Computed values

CsMgNpTe3 (Cmcm) by r2SCAN+rVV10 shifted to the HSE06 gap => direct contribution to the absorption coefficient at 589 nm 7.1 per μm
TaVO5 (tantalum vanadium oxide) (P21/c), Si incorporated on the vanadium sublattice (Si_V), site 4e at 0.15 0.74 0.56, in the growth that favours it most by r2SCAN with HSE06 band edges (remark: further charges may be stable) => formation energy with the Fermi level at midgap 0.97 eV
orthorhombic Bi2SiO5 (100)/cubic GaAs (110) by r2SCAN+rVV10 with HSE06 band edges (remark: this method missed its lab check) => electron barrier from the substrate into the film -0.07 eV
In2AsP (110)/Yb3Si5 interface by DFT (r2SCAN) => specific interface energy γ_i -0.36 J m-2
BaAl4O7 (Pmn21), interstitial Ba, in the growth that favours it most by r2SCAN with HSE06 band edges (remark: further charges may be stable) => formation energy with the Fermi level at midgap 1.02 eV
Ba2MgBiSb (barium magnesium bismuth antimonide) (Cmc21) by r2SCAN + spin-orbit coupling (remark: The undoped crystal's own electrons and holes change the coefficient by 10 μV/K or more up to 10¹⁸ per cm³ at 900 K, and the second set's often at heavier doping and lower temperature too. Those values hang on the gap, and on giving electrons and holes the same relaxation time. r2SCAN usually makes a gap too narrow. HSE06 gives these bands a gap of 0.82 eV) => S_c (undoped, 300 K) -322 μV K⁻¹
La7Ir5In6Ge3 (lanthanum iridium indium germanide) (P-6) by DFT (r2SCAN) => EFG asymmetry parameter η at the Ge site 0.12
CsHfCl14 (cesium hafnium chloride) (P1) by r2SCAN+rVV10 shifted to the HSE06 gap => direct contribution to the absorption coefficient at 589 nm 17 per μm
Bi4Ir6O19 (I23) by DFT (r2SCAN) => main component V_zz of the EFG tensor at Bi 4.78 ×10²¹ V/m², EFG asymmetry parameter η at the Bi site 0.38, magnitude of C_Q(Bi) 48.8 MHz, frequency of the uppermost Bi NQR line 8.04 MHz, main component V_zz of the EFG tensor at Ir 23.9 ×10²¹ V/m², EFG asymmetry parameter η at the Ir site 0.38
CsHgIBr2 (P21/m) by r2SCAN+rVV10 => magnitude of C_Q(Hg) 436 MHz, frequency of the uppermost Hg NQR line 226 MHz
HfMnNi6 intermetallic (P4/mmm) by r2SCAN + spin-orbit coupling => orbital magnetic moment of hafnium with spins along c -0.001 μB, orbital magnetic moment of manganese with spins along c 0.017 μB, Mn orbital moment for magnetization along the a axis 0.016 μB
BaCaIr2N2 (P-4m2), 193Ir Mössbauer spectrum by DFT (r2SCAN) => QS(Ir) -8.42 mm/s, main component V_zz of the EFG tensor at Ir -54.6 ×10²¹ V/m², EFG asymmetry parameter η at the Ir site 0.05
SnCeOS2 (P4/nmm) by DFT (r2SCAN) => CIELAB lightness 61, a* value -7, b* (CIELAB color) -4, chroma C* 8
19H-SiC, conduction electrons by HSE06 + spin-orbit coupling => absolute Seebeck coefficient S(T = 600 K) at doping level N = 1e+18 cm⁻³ -556 μV K⁻¹, absolute Seebeck coefficient S(T = 600 K) at doping level N = 1e+19 cm⁻³ -359 μV K⁻¹, absolute Seebeck coefficient S(T = 600 K) at doping level N = 1e+20 cm⁻³ -176 μV K⁻¹, absolute Seebeck coefficient S(T = 600 K) at doping level N = 1e+21 cm⁻³ -52 μV K⁻¹
non-crystalline tungsten-calcium (78 at.% W and 22 at.% Ca) by DFT (r2SCAN) (remark: a learned potential made the glass; the density missed its lab check) => mean coordination by solid-angle shells 12.187, mean bond length by solid-angle shells 3.068 Å
Sc4Pt3 intermetallic (R-3) by DFT (r2SCAN) => main component V_zz of the EFG tensor at Pt -12.1 ×10²¹ V/m², EFG asymmetry parameter η at the Pt site 0.62
rhombohedral AlLaO3, oxygen–aluminum divacancy (V_O–V_Al) by hybrid DFT (HSE06) (remark: a level of v_Al–v_O may be missing) => charge-state transition level (−2/−1) referenced to the VBM 4.29 eV, charge-state transition level (−2/−1) under the CBM 1.17 eV, charge-state transition level (−3/−2) referenced to the VBM 4.70 eV, charge-state transition level (−3/−2) under the CBM 0.76 eV
LiMgAuS2 (lithium magnesium gold sulfide) (Pccm), Mössbauer hyperfine parameters of 197Au by DFT (r2SCAN) => QS(Au) -6.55 mm/s, main component V_zz of the EFG tensor at Au -60.7 ×10²¹ V/m², EFG asymmetry parameter η at the Au site 0.33
Cd3SiO5 (P4/nmm), interstitial O by r2SCAN with HSE06 band edges => unpaired-electron count n_unp at a net charge of -2 0.00
Ca2IrPt3Si4 (P-4m2), 193Ir Mössbauer spectrum by DFT (r2SCAN) => QS(Ir) -0.48 mm/s, main component V_zz of the EFG tensor at Ir -3.12 ×10²¹ V/m², EFG asymmetry parameter η at the Ir site 0.00
SiO2 (001) [P41212] with a tetragonal AuI (001) overlayer by r2SCAN+rVV10 => work of separation W_sep 0.35 J m-2, closest atomic contact across the interface 2.56 Å, interface dipole barrier -2.20 eV
CsHgBr2 (cesium mercury bromide) (I-42m) by r2SCAN+rVV10 => magnitude of C_Q(Hg) 323 MHz, frequency of the uppermost Hg NQR line 164 MHz
GaSb–a-AlN interface by DFT (r2SCAN) (remark: a learned potential made the glass; this method failed its lab check) => density of the dielectric 2.978 g/cm^3, relative permittivity of the insulating film at optical frequencies 4.407
Ba2CuAuP2 (barium copper gold phosphide) (P-6m2), Mössbauer hyperfine parameters of 197Au by r2SCAN+rVV10 => QS(Au) 6.34 mm/s, main component V_zz of the EFG tensor at Au 59.8 ×10²¹ V/m², EFG asymmetry parameter η at the Au site 0.00
Ca5P3F (P63/mcm) by HSE06 + spin-orbit coupling => Seebeck coefficient S (undoped, DOS scattering, 900 K) 736 μV K⁻¹
ScNbNi2Sn2 intermetallic (R3m) by GW (G0W0@r2SCAN) => theoretical direct band gap 1.19 eV, theoretical electronic band gap E_g with SOC included 0.60 eV, theoretical minimum vertical band gap in the presence of SOC 1.17 eV
arsenic-tellurium glass (41 at.% As and 59 at.% Te) by r2SCAN with HSE06's shift => theoretical optical band gap E_g from the Tauc plot 0.813 eV, real part of the refractive index at 1550 nm 4.031
P63mc InN(0001)A on P-3m1 MgI2(0001) by r2SCAN+rVV10 => interface dipole barrier 0.42 eV
RhPdPt2 (P4/mmm) by r2SCAN + spin-orbit coupling => orbital magnetic moment of rhodium with spins along c 0.056 μB, orbital magnetic moment of palladium with spins along c 0.029 μB, orbital magnetic moment of platinum with spins along c 0.085 μB, orbital magnetic moment of rhodium with spins along [110] 0.040 μB, orbital magnetic moment of palladium with spins along [110] 0.003 μB, orbital magnetic moment of platinum with spins along [110] 0.101 μB
Rb2PdF5 (rubidium palladium fluoride) (P4/mmm) by r2SCAN shifted to the HSE06 gap => reciprocal dispersive power 3.6
YPtSi3 (P2/m) by DFT (r2SCAN) => main component V_zz of the EFG tensor at Pt -12.3 ×10²¹ V/m², EFG asymmetry parameter η at the Pt site 0.08
monoclinic GeP (C2/m), interstitial H by hybrid DFT (HSE06) => charge-state transition level (−1/+1) referenced to the VBM 0.87 eV, charge-state transition level (−1/+1) under the CBM 0.24 eV